{"formula": "NbWMo", "sg": "C2/m", "xc": "r2SCAN", "shortest Mo–X distance (X in the first shell) [angstrom]": 2.745, "distance from molybdenum to the furthest atom in its first coordination sphere [angstrom]": 2.786}
{"formula": "Y2MnIr4As3", "sg": "P-4m2", "xc": "SevenNet-l3i5 (machine-learned potential)", "remark": "not the ground state; doubtful: it relaxed to a cell whose proportions differ from the given one's by over 8%", "bulk modulus K [GPa]": 145}
{"formula": "Pd8SeS", "sg": "P-4", "case": "-1.6% uniaxial strain along [100]", "xc": "PBEsol", "average DOS within approximately ±0.2 eV of the Fermi level [states/eV per atom]": 0.475, "ΔE vs. the undeformed cell [meV atom⁻¹]": 1.721, "σ_uniaxial (tensile > 0) [GPa]": -2.330}
{"formula": "GeBi6Te10", "sg": "R-3m", "xc": "PET-MAD-S 1.6+D3(BJ) (machine-learned potential)", "single-crystal elastic constant C44 [GPa]": 21.07, "VRH Poisson's ratio": 0.250}